Computed values

| formula | space group | system | method | remark | result | measured |
|---|---|---|---|---|---|---|
| Al1 Lu2 O6 Sn3 | C2/m | on the lattice of Lu2ScSn3O6 | r²SCAN | - | mean density of states in a window of roughly ±0.4 eV centred on E_F 0.125 states/eV per atom | - |
| Sc6Co3RuNi2 | I4mm | - | r²SCAN | - | mean density of states in a window of roughly ±0.4 eV centred on E_F 0.434 states/eV per atom; spin polarisation in the vicinity of the Fermi level 13.54 %; highest phonon frequency at q = 0 for the cell used in the calculation 293.7 cm⁻¹; maximum local spin moment 1.178 Bohr magnetons; ΔE_mix vs. P4/mmm Sc₃Ru₂Ni and P4/mmm Sc₃Co₂Ni 6.521 meV atom⁻¹ | - |
| τ-manganese aluminum | - | - | optB88-vdW | - | mean density of states in a window of roughly ±0.4 eV centred on E_F 0.627 states/eV per atom; spin polarisation in the vicinity of the Fermi level -33.25 %; maximum local spin moment 2.357 Bohr magnetons | MnAl (τ, P4/mmm): ordered moment 1.94 μB (for Mn) |
| Al1 Ga2 La3 Y3 Zn3 | Imm2 | - | r²SCAN | - | mean density of states in a window of roughly ±0.4 eV centred on E_F 0.686 states/eV per atom | - |
| Rh9 Ta2 Zr1 | P3̄m1 | -1% uniaxial strain along [11-20] | PBEsol | - | mean density of states in a window of roughly ±0.4 eV centred on E_F 0.677 states/eV per atom; strain energy per atom 1.978 meV atom⁻¹; uniaxial normal stress (compression negative) -4.410 GPa | - |
| Co1 Fe2 Ge1 | P4/mmm | - | LDA | - | mean density of states in a window of roughly ±0.4 eV centred on E_F 0.929 states/eV per atom; spin polarisation in the vicinity of the Fermi level -54.90 %; maximum local spin moment 2.371 Bohr magnetons | - |
| Nb1 Pt3 Ru6 Ta2 | C2/m | - | r²SCAN | - | mean density of states in a window of roughly ±0.4 eV centred on E_F 0.680 states/eV per atom | - |
| Ti1 Zn1 | P4/mmm | - | PBEsol | - | mean density of states in a window of roughly ±0.4 eV centred on E_F 1.007 states/eV per atom; maximum local spin moment 0.000 Bohr magnetons; spin polarisation in the vicinity of the Fermi level -3.51 % | - |
| Cu3 Ni2 Pt2 Ru1 | Fmmm | - | HSE06 | - | mean density of states in a window of roughly ±0.4 eV centred on E_F 0.681 states/eV per atom; highest phonon frequency at q = 0 for the cell used in the calculation 269.9 cm⁻¹; ΔE_mix vs. P4/mmm PtNiCu₂ and P4/mmm PtNiRu₂ 62.40 meV atom⁻¹ | - |
| alpha-Ti | P63/mmc | - | PBEsol+SOC | - | mean density of states in a window of roughly ±0.4 eV centred on E_F 1.359 states/eV per atom | - |
| Bi3 La3 Se1 Te2 Y3 | Cm | at 2 GPa | HISS | - | mean density of states in a window of roughly ±0.4 eV centred on E_F 0.365 states/eV per atom | - |
| Ti3Co2IrAl6 | Cmmm | - | rev-vdW-DF2 | - | mean density of states in a window of roughly ±0.4 eV centred on E_F 0.715 states/eV per atom | - |
| Ca1 Ge2 Zn2 | Fmmm | - | PBEsol | doubtful: it relaxed to a cell whose proportions differ from the given one's by over 8% | mean density of states in a window of roughly ±0.4 eV centred on E_F 0.302 states/eV per atom; highest phonon frequency at q = 0 for the cell used in the calculation 248.6 cm⁻¹ | - |
| germanium carbide | Ama2 | - | AM05 | - | mean density of states in a window of roughly ±0.4 eV centred on E_F 0.243 states/eV per atom | - |
| Cd2 Ga1 Pd1 | Fmmm | on the lattice of PdAu2Ga | r²SCAN | - | mean density of states in a window of roughly ±0.4 eV centred on E_F 0.307 states/eV per atom; highest phonon frequency at q = 0 for the cell used in the calculation 216.7 cm⁻¹ | - |
| As2 In5 N2 P1 | Imm2 | - | r²SCAN+SOC | - | mean density of states in a window of roughly ±0.4 eV centred on E_F 0.035 states/eV per atom | - |
| Al1 Fe4 Ge3 | Im3̄m | - | HSE06 | - | mean density of states in a window of roughly ±0.4 eV centred on E_F 0.173 states/eV per atom; VRH shear modulus G 106.3 GPa; Hill Young's modulus E_H 276.1 GPa; highest phonon frequency at q = 0 for the cell used in the calculation 377.9 cm⁻¹; ν_H 0.299; aggregate compressional wave velocity V_P 6.532 km s⁻¹ | - |
| ordered GeS₀.₅Se₁.₂₅Te₀.₂₅ | P3m1 | - | HISS+SOC | - | mean density of states in a window of roughly ±0.4 eV centred on E_F 0.190 states/eV per atom | - |
| Bi1 Sb3 Ti2 | Fmm2 | - | HSE06 | - | mean density of states in a window of roughly ±0.4 eV centred on E_F 0.290 states/eV per atom | - |
| Ca2 Ni1 Ru1 Zn1 | Cm | - | PBEsol | - | mean density of states in a window of roughly ±0.4 eV centred on E_F 0.692 states/eV per atom; spin polarisation in the vicinity of the Fermi level -8.02 %; highest phonon frequency at q = 0 for the cell used in the calculation 236.6 cm⁻¹; maximum local spin moment 0.283 Bohr magnetons; ΔE_mix vs. Immm Ca₂ZnNi₂ and Immm Ca₂ZnRu₂ 45 meV atom⁻¹ | - |
| Nb3Cu2 | I4/mmm | - | HSE06 | - | mean density of states in a window of roughly ±0.4 eV centred on E_F 0.440 states/eV per atom | - |
| Al3 Hf1 N3 Zr5 | Cm | - | r²SCAN+rVV10+SOC | - | mean density of states in a window of roughly ±0.4 eV centred on E_F 0.374 states/eV per atom | - |
| Au3 Hf1 | R3̄m | - | r²SCAN+D3(BJ) | - | mean density of states in a window of roughly ±0.4 eV centred on E_F 0.888 states/eV per atom | - |
| Nb4 V1 Zn1 | Amm2 | - | HSE06 | - | mean density of states in a window of roughly ±0.4 eV centred on E_F 0.864 states/eV per atom; highest phonon frequency at q = 0 for the cell used in the calculation 248.6 cm⁻¹; ΔE_mix vs. Cmmm V₅Zn and Cmmm Nb₅Zn 23.76 meV atom⁻¹ | - |